Simulation summary

According to r²SCAN, MgMoRh₆ (P4/mmm, #123) has a number of 4d electrons per molybdenum atom in filled states of 5.0, a barycentre of the filled part of the Mo 4d band referenced to the Fermi energy of -3.32 eV, a number of 4d electrons per rhodium atom in filled states of 8.3 and a barycentre of the filled part of the Rh 4d band referenced to the Fermi energy of -2.79 eV.
According to r2SCAN+rVV10, C₁₀H₁₀Br₂Cu₂N₂ (P1̄, #2) has a number of 2p electrons per nitrogen atom in filled states of 3.3, a barycentre of the filled part of the N 2p band referenced to the valence band edge Ev of -6.06 eV, a number of 1s electrons per hydrogen atom in filled states of 0.6, a barycentre of the filled part of the H 1s band referenced to the valence band edge Ev of -6.42 eV, a number of 3d electrons per copper atom in filled states of 9.8 and a barycentre of the filled part of the Cu 3d band referenced to the valence band edge Ev of -1.22 eV.
At the r²SCAN level, Y2Pt4ZnAl3 (P-4m2) shows a number of 4d electrons per yttrium atom in filled states of 2.0, a barycentre of the filled part of the Y 4d band referenced to the Fermi energy of -2.79 eV, a number of 5d electrons per platinum atom in filled states of 9.1, a barycentre of the filled part of the Pt 5d band referenced to the Fermi energy of -3.99 eV, a number of 3d electrons per zinc atom in filled states of 9.9 and a barycentre of the filled part of the Zn 3d band referenced to the Fermi energy of -7.45 eV.
According to r2SCAN+rVV10, RbNaPbSe₂ (C2/m, #12) has a number of 4p electrons per rubidium atom in filled states of 6.0, a barycentre of the filled part of the Rb 4p band referenced to the valence band edge Ev of -11.12 eV, a number of 6s electrons per lead atom in filled states of 1.9, a barycentre of the filled part of the Pb 6s band referenced to the valence band edge Ev of -7.20 eV, a number of 6p electrons per lead atom in filled states of 1.7 and a number of 4p electrons per selenium atom in filled states of 5.0.
According to r²SCAN, LaAgPF (P4/nmm, #129) has a number of 5d electrons per lanthanum atom in filled states of 1.6, a barycentre of the filled part of the La 5d band referenced to the valence band edge Ev of -4.11 eV, a number of 4f electrons per lanthanum atom in filled states of 0.2, a barycentre of the filled part of the La 4f band referenced to the valence band edge Ev of -2.94 eV, a number of 4d electrons per silver atom in filled states of 9.8 and a barycentre of the filled part of the Ag 4d band referenced to the valence band edge Ev of -4.94 eV.
At the r²SCAN level, Ca5CdO6 (C2/m) shows a number of 4d electrons per cadmium atom in filled states of 10, a barycentre of the filled part of the Cd 4d band referenced to the valence band edge Ev of -6.37 eV, a number of 2p electrons per oxygen atom in filled states of 5.4 and a barycentre of the filled part of the O 2p band referenced to the valence band edge Ev of -1.15 eV.
At the r²SCAN level, Rh₄SnSb₃ (Pm, #6) shows a number of 4d electrons per rhodium atom in filled states of 8.5, a barycentre of the filled part of the Rh 4d band referenced to the Fermi energy of -2.92 eV, a number of 5s electrons per tin atom in filled states of 1.4, a barycentre of the filled part of the Sn 5s band referenced to the Fermi energy of -8.01 eV, a number of 5p electrons per tin atom in filled states of 2.5 and a barycentre of the filled part of the Sn 5p band referenced to the Fermi energy of -3.72 eV.
At the r²SCAN level, Bi₂InS₄ (Pbam, #55) shows a number of 3p electrons per sulfur atom in filled states of 4.6 and a barycentre of the filled part of the S 3p band referenced to the Fermi energy of -3.85 eV.
According to r2SCAN+U, LiPbPuBr6 (P-31c) has a number of 6s electrons per lead atom in filled states of 2.0, a barycentre of the filled part of the Pb 6s band referenced to the valence band edge Ev of -6.94 eV, a number of 6p electrons per lead atom in filled states of 1.3, a number of 6d electrons per plutonium atom in filled states of 1.8, a number of 5f electrons per plutonium atom in filled states of 5.2 and a barycentre of the filled part of the Pu 5f band referenced to the valence band edge Ev of -0.57 eV.
According to r²SCAN, La2PdIn8 (P4/mmm) has a number of 5d electrons per lanthanum atom in filled states of 2.5, a barycentre of the filled part of the La 5d band referenced to the Fermi energy of -2.27 eV, a number of 4f electrons per lanthanum atom in filled states of 0.1, a barycentre of the filled part of the La 4f band referenced to the Fermi energy of -1.18 eV, a number of 4d electrons per palladium atom in filled states of 9.3 and a barycentre of the filled part of the Pd 4d band referenced to the Fermi energy of -3.56 eV.
According to r2SCAN+rVV10, Ag₃VSe₄ (Pmn2₁, #31) has a number of 4d electrons per silver atom in filled states of 9.8, a barycentre of the filled part of the Ag 4d band referenced to the valence band edge Ev of -3.84 eV, a number of 3d electrons per vanadium atom in filled states of 3.7, a barycentre of the filled part of the V 3d band referenced to the valence band edge Ev of -2.56 eV, a number of 4p electrons per selenium atom in filled states of 4.7 and a barycentre of the filled part of the Se 4p band referenced to the valence band edge Ev of -3.13 eV.
At the r²SCAN level, EuHg₃ (P6₃/mmc, #194) shows a number of 5d electrons per europium atom in filled states of 2.2, a barycentre of the filled part of the Eu 5d band referenced to the Fermi energy of -2.89 eV, a number of 4f electrons per europium atom in filled states of 6.9, a barycentre of the filled part of the Eu 4f band referenced to the Fermi energy of -0.51 eV, a number of 5d electrons per mercury atom in filled states of 9.9 and a barycentre of the filled part of the Hg 5d band referenced to the Fermi energy of -7.63 eV.